Simulation summary

* TiAl3 in I4/mmm, Si on Ti's site: PBEsol on r2SCAN geometries (remark: not checked against measurements) solution energy (against bulk Si and bulk Ti) 2.70 eV